{"compound": "Pt(cod)* + O* → Pt* + cyclo[CH(O)CH₂CH₂CHCHCH₂CH₂CH]* on Pt(111)", "system": "cod: 1,5-cyclooctadiene", "method": "RPBE//rev-vdW-DF2", "remark": "this method puts whole depositions too far uphill", "ΔE_rxn (species adsorbed separately) [eV]": 2.12}
{"compound": "reaction cyclo[CH(SiCl₃)CHCHCHCH]* → (Cp)* + SiCl₃* on Si-terminated ZrSi₂(021) (axes c < a < b)", "method": "r²SCAN+rVV10//rev-vdW-DF2", "remark": "not checked against measurements", "ΔE_rxn (species adsorbed separately) [eV]": -0.39}
{"compound": "Ta(CO)₂* decomposition to Ta(CO)* and CO* over the N-terminated (101̄1) facet of epsilon-TaN", "method": "RPBE//rev-vdW-DF2", "remark": "this method puts whole depositions too far uphill", "ΔE_rxn (species adsorbed separately) [eV]": 0.92}
{"compound": "reaction Ti(N(CH3)2)2Cl2* + SiCl3* → Ti(N(CH3)2)2Cl* + SiCl4* on Si/Ti-terminated Ti5Si3(0001)", "method": "RPBE//rev-vdW-DF2", "remark": "this method puts whole depositions too far uphill; the program warned about an electronic state", "ΔE_rxn (species adsorbed separately) [eV]": 0.94}
{"compound": "cyclo[CCCH₂CHCHCHCHCH]* → cyclo[CCCH₂CCHCHCHCH]* + H* on Al/Cu-terminated θ-CuAl₂(101)", "method": "r²SCAN+rVV10//rev-vdW-DF2", "remark": "not checked against measurements", "ΔE_rxn (species adsorbed separately) [eV]": 0.75}
{"compound": "CH₃F* → CH₃* + F* on the Al-terminated D0₂₃ ZrAl₃(110) surface", "method": "optB88-vdW//rev-vdW-DF2", "remark": "not checked against measurements", "ΔE_rxn (species adsorbed separately) [eV]": -2.51}
{"compound": "the reaction RhCl(PF3)2* → Rh(PF3)2* + Cl* on Rh(100)", "method": "rev-vdW-DF2", "remark": "this method puts whole depositions too far uphill; a bond is so stretched that an adsorbate may be little more than its pieces; a ligand is bound by another atom than usual", "ΔE_rxn (species adsorbed separately) [eV]": -0.36}
{"compound": "I loss from cyclo[C(CH₂CH₃)(SiI)CHCHCHCH]* to the surface, giving cyclo[C(CH₂CH₃)(Si)CHCHCHCH]* + I*, on Co/Si-terminated CoSi₂(110)", "method": "r²SCAN+rVV10//rev-vdW-DF2", "remark": "not checked against measurements", "ΔE_rxn (species adsorbed separately) [eV]": -0.42}
{"compound": "AlH₂(CH₂CHCH₂)(ads) → AlH(CH₂CHCH₂)(ads) + H(ads) on Al-terminated Ni₂Al₃(101̄1)", "method": "RPBE//rev-vdW-DF2", "remark": "this method puts whole depositions too far uphill", "ΔE_rxn (species adsorbed separately) [eV]": -0.34}
{"compound": "β-phase Si₃N₄(0001) at coverages of 6.0 NH₂ nm⁻² and 6.0 NH nm⁻²", "system": "reaction N-H* + Mg(EtCp)2 → N-Mg(EtCp)* + EtCpH (first ligand exchange), cell area 1.50 nm²", "method": "r²SCAN+rVV10", "remark": "not checked against measurements", "overall reaction energy ΔE (isolated reactants → isolated products) [eV]": 0.04, "E_rxn at the preferred site among those considered (non-interacting reactants to non-interacting products) [eV]": -0.36, "energy of the adsorbed products relative to the separated reactants, prior to desorption [eV]": 0.07}
{"compound": "step in which adsorbed Ti(CH₃)Cl₃ and adsorbed AlCl₃ react to give adsorbed Ti(CH₃)Cl₂ and adsorbed AlCl₄ on Al-terminated Al₃Ti(110)", "method": "r²SCAN+rVV10//rev-vdW-DF2", "remark": "this method puts whole depositions too far uphill; may include the slab's own magnetism", "ΔE_rxn (species adsorbed separately) [eV]": 0.66}
{"compound": "on Ir(100), the step SiH₂OC(CH₃)(CHC(CH₃)(O))(a) → acac(a) + SiH₂(a)", "system": "acac: acetylacetonate", "method": "optB88-vdW//rev-vdW-DF2", "remark": "not checked against measurements", "ΔE_rxn (species adsorbed separately) [eV]": 0.06}
{"compound": "the reaction CH3CHC* → CH2CHC* + H* on Si/Ti-terminated C54-TiSi2(131) (axes a < b < c)", "method": "RPBE//rev-vdW-DF2", "remark": "not checked against measurements", "ΔE_rxn (species adsorbed separately) [eV]": 0.28}
{"compound": "otherwise H-covered Si(001)-2×1", "system": "reaction AsHC(CH3)3* → AsH2* + CH2C(CH3)2(g) (β-hydride elimination; the group's β H atom goes to the As atom that bore the alkyl) at the two atoms of one dimer (Si-AsHC(CH3)3 and Si-H), 2.36 nm² cell", "method": "r²SCAN+rVV10", "remark": "not checked against measurements", "net reaction energy to the desorbed, separated products [eV]": 1.14, "ΔE_rxn (adsorbed products, before desorption) [eV]": 0.93, "desorption energy E_des (gaseous product) [eV]": 0.21}
{"compound": "reaction Ru(acac)* + H* → Ru* + Hacac* on Al/Ru-terminated RuAl(110)", "system": "Hacac: acetylacetone (enol), acac: acetylacetonate", "method": "rev-vdW-DF2", "remark": "this method puts whole depositions too far uphill", "ΔE_rxn (species adsorbed separately) [eV]": 0.75}
{"compound": "dissociation of adsorbed Al(CH₂CHCH₂)(CH₃) into adsorbed Al(CH₂CHCH₂) and CH₃ on the Al-terminated NiAl(100) surface", "method": "r²SCAN+rVV10//rev-vdW-DF2", "remark": "this method puts whole depositions too far uphill", "ΔE_rxn (species adsorbed separately) [eV]": -0.62}
{"compound": "the reaction SiH2SiH2* → 2 SiH2* on Ni-terminated δ-Ni2Si(100) (axes b < a < c) precovered with 13.4 Si per nm²", "system": "1.05 nm² cell", "method": "rev-vdW-DF2", "remark": "not checked against measurements; the surface itself rearranges", "ΔE_rxn (species adsorbed separately) [eV]": -0.11}
{"compound": "the reaction SiH4* + F* → SiH3* + HF* on Si-terminated tetragonal MoSi2(112) precovered with 16.9 F per nm²", "system": "1.24 nm² cell", "method": "optB88-vdW//rev-vdW-DF2", "remark": "not checked against measurements; the surface itself rearranges; the layer rearranges into a higher form than its reference, and a lower one may exist; the layer has a lower arrangement that the search missed; may include a further rebuilding of the surface", "ΔE_rxn (species adsorbed separately) [eV]": 1.13}
{"compound": "Cl-covered Pd(111) (1.0 Cl atoms per nm² on the terrace)", "system": "etch step *PdCl + *Cl → PdCl2(g) (the Pd is an adatom, and takes Cl from the terrace), 1.05 nm² supercell", "method": "rev-vdW-DF2//r²SCAN+rVV10", "remark": "not checked against measurements; its electronic state is in doubt", "surface reaction energy before product desorption [eV]": -0.29}
{"compound": "*BH₃ → *BH₂ + *H on Mo(321) predosed with bromine to 7.2 atoms nm⁻²", "system": "supercell area of 1.11 nm²", "method": "r²SCAN+rVV10//rev-vdW-DF2", "remark": "not checked against measurements", "ΔE_rxn (species adsorbed separately) [eV]": -0.59}
{"compound": "reaction Hf(HN(CH3)2)(N(CH3)2)Cp(NH)* → Hf(N(CH3)2)Cp(NH)* + HN(CH3)2* on Hf/N-terminated HfN(100)", "method": "RPBE//rev-vdW-DF2", "remark": "this method puts whole depositions too far uphill", "ΔE_rxn (species adsorbed separately) [eV]": -1.37}
{"compound": "amorphous Zr2Al2O7", "system": "reaction Zr-O + HCl → Zr-Cl + H-O of one molecule with one Zr-O bond, at one 2.18 Å bond picked as typical, with the attacked Zr bonded to 7 O, and the leaving O to 1 Al and 3 Zr at angles of 99°, 99° and 131° to the bond", "method": "PBE0-D3(BJ) on r²SCAN+rVV10 geometries", "remark": "the same calculation in r2SCAN+rVV10 missed its lab check on reaction energies; a learned potential made the glass; other bonds change too; the search is unsure in glasses with a metal; the molecule falls apart with no barrier; the attacked bond doesn't fully break; includes a lasting rearrangement of the glass", "ΔE_rxn (vs. free molecule + empty glass, negative = favourable) [eV]": 1.76}
{"compound": "SiO₂(101) (α-cristobalite, 4.9 Cl/nm²)", "system": "etch step (*O)3SiCl + HF(g) + H2O(g) → (*O)2SiClF + *OH + H2O(g) (HF breaking the Si-O back bond, with H2O as the proton's relay), cell area 1.63 nm²", "method": "HSE06-D3(BJ)//r²SCAN+rVV10 with a ωB97M-V cluster correction", "remark": "not checked against measurements; the product is barely a minimum", "ΔE (separated reactants → adsorbed products) [eV]": 0.27}
{"compound": "hydroxylated wurtzite ZnO(0001) (5.6 bridging OH nm⁻²)", "system": "reaction OH* + tBuOH → OtBu* + H2O (surface group's replacement), 1.08 nm² supercell", "method": "r²SCAN+rVV10", "remark": "not checked against measurements; the polar slab has an unscreened field; the product isn't quite the equation's", "reaction energy ΔE, separated reactants → separated products [eV]": 0.03, "ΔE_rxn from the separated reactants to the adsorbed products, prior to desorption [eV]": -1.35, "desorption energy E_des (gaseous product) [eV]": 1.38}
{"compound": "reaction of adsorbed AlH₃ with adsorbed CuI to form adsorbed AlH₃I and an adsorbed copper atom on Al/Cu-terminated η2-CuAl(001), with cell axes ordered b < c < a", "method": "rev-vdW-DF2", "remark": "this method puts whole depositions too far uphill", "ΔE_rxn (species adsorbed separately) [eV]": 0.30}
{"compound": "Ru(10-10) with 1.1 Cl per nm² on its terrace", "system": "etch step *RuOCl2 + *Cl → RuOCl3(g) (the Ru is an adatom, and takes Cl from the terrace), 0.92 nm² cell", "method": "r²SCAN+rVV10", "remark": "not checked against measurements; its electronic state is in doubt; r2SCAN+rVV10's magnetism here may be an artefact", "surface reaction energy before product desorption [eV]": 0.42}
{"compound": "non-crystalline ZnSnO₃", "system": "reaction Zn-O + HF → Zn-F + H-O of one molecule with one Zn-O bond, for cleavage of one typical 1.93 Å bond between the Zn under attack (bound to 4 O) and the departing O (bound to 3 Zn and 1 Sn, at 110°, 119° and 126° to that bond)", "method": "rev-vdW-DF2 on r²SCAN+rVV10 geometries", "remark": "the same calculation in r2SCAN+rVV10 missed its lab check on reaction energies; a learned potential made the glass; other bonds change too; the search is unsure in glasses with a metal; the molecule falls apart with no barrier; the attacked bond doesn't fully break", "ΔE_rxn (vs. free molecule + empty glass, negative = favourable) [eV]": -0.26}
{"compound": "AlN(10-10), with one NH2 on each top Al and one H on each top N", "system": "reaction N-H* + N-Al(NH2)2* → (N)2Al(NH2)* + NH3 (condensation; following N-H* + AlMe3 → N-AlMe2* + CH4 and then N-AlMe2* + NH3 → N-AlMe(NH2)* + CH4 and then N-AlMe(NH2)* + NH3 → N-Al(NH2)2* + CH4; the grafted Al is bonded to one N and one NH2 of the surface), 0.93 nm² cell", "method": "HSE06-D3(BJ)//r²SCAN+rVV10", "remark": "not checked against measurements; may be largely strain", "E(separated products) − E(initial state) [eV]": 2.68, "reaction energy with the products still adsorbed [eV]": 0.32, "desorption energy of the gaseous byproduct [eV]": 2.36}
{"compound": "(100) surface of δ-ZnCl₂", "system": "ligand transfer Cl* + Hacac → acac* + HCl, which hands acac to a top Zn atom (originally bonded to 4 Cl), 1.82 nm² supercell", "method": "RPBE//r²SCAN+rVV10", "remark": "not checked against measurements; the product has a lower form", "overall reaction energy, separated reactants to separated products [eV]": 1.48, "desorption energy of the product molecule [eV]": -0.28}
{"compound": "Si₃H₈* scission to SiH₃SiHSiH₃* + H* on Si-terminated RhSi (011) (MnP structure type, axis convention b < a < c) precovered by 8.8 Cl nm⁻²", "system": "supercell area of 1.58 nm²", "method": "optB88-vdW//rev-vdW-DF2", "remark": "not checked against measurements; an adsorbed state may be short-lived", "ΔE_rxn (species adsorbed separately) [eV]": -1.13}
{"compound": "non-crystalline GeSe₂", "system": "reaction Se-Se + CH3OH → Se-OCH3 + H-Se of one molecule with one Se-Se bond, lowest identified by screening such bonds", "method": "r²SCAN on r²SCAN+rVV10 geometries", "remark": "the same calculation in r2SCAN+rVV10 missed its lab check on reaction energies; a learned potential made the glass", "ΔE_rxn (vs. free molecule + empty glass, negative = favourable) [eV]": 1.01}
{"compound": "PF* dissociation to F* and P* on the Si-terminated Mo₅Si₃(110) surface", "method": "r²SCAN+rVV10//rev-vdW-DF2", "remark": "not checked against measurements", "ΔE_rxn (species adsorbed separately) [eV]": -1.27}